Simulation summary

r2SCAN gives the orthorhombic BiCuSF2(100) surface (space group Cmcm) (slab thickness = 3.8 Å) an ionisation energy of 5.73 eV.

PBEsol gives Y2FeAl4Ga2 (space group I4/mmm) a ρ_calc of 5.019 g/cm³, a mean nearest-neighbour (NN) spacing of 2.517 Å, an a-axis length of 6.070 Å, a lattice parameter c of 8.640 Å, an avg. distance from Ga to its 5 NNs of 2.664 Å and an avg. distance from Al to its 5 NNs of 2.659 Å.

HSE12s predicts that cadmium replacing titanium (CdTi) in hexagonal titanium diboride (1/8 substitution) has a D(E) averaged from about 0.4 eV below to about 0.4 eV above EF of 0.140 states/eV per atom.

r2SCAN predicts that indium replacing antimony (InSb) in anti-Th3P4-type Y4Sb3 (1/12 substitution) has an a-axis length of 9.216 Å, an average distance from the dopant site to its 8 nearest neighbors of 3.193 Å and a ΔV/V (per-atom volumes) of 0.415 %.

Stillinger-Weber (force field) predicts that orthorhombic HgCd2S2Se (space group Imm2) has an arithmetic mean of the Voigt and Reuss shear moduli of 32.00 GPa, an isotropic Young's modulus in the Voigt–Reuss–Hill (VRH) scheme of 81.35 GPa, a Poisson's ratio (Hill) of 0.271, a polycrystalline longitudinal elastic wave velocity vl of 4.093 km s⁻¹, a speed of sound (shear waves, polycrystal) of 2.294 km s⁻¹ and a θD from the mean sound velocity of 257.0 K.

MS-B86bl gives hexagonal Cr3Nb4 (space group P6/mmm) a calculated VBM–CBM gap of 0.00 eV.

r2SCAN gives the tetragonal In5Hf2(100) surface (space group P4/mbm) (slab thickness = 15.3 Å) a D(E) averaged from about 0.2 eV below to about 0.2 eV above EF of 0.672 states/eV per atom.

HSE12s gives the orthorhombic WTi3(001) surface (space group Cmcm) (slab thickness = 8.8 Å) a D(E) averaged from about 0.2 eV below to about 0.2 eV above EF of 0.789 states/eV per atom.

r²SCAN+rVV10 predicts that rhombohedral NbTaCr2C4 (space group R-3m) has a magnetic moment of 0.57 μB per atom.

HSE06 gives tetragonal Nb2Ti (space group I4/mmm) a D(E) averaged from about 0.4 eV below to about 0.4 eV above EF of 1.276 states/eV per atom.

SevenNet-0 (machine-learned potential) predicts that tetragonal Ag2BaBSe4 (space group I-42m) has a B0 of 40 GPa.

GW (G0W0 from HSE06) predicts that monoclinic BiCaSbO4 (space group C2/m) has a calculated VBM–CBM gap of 3.51 eV.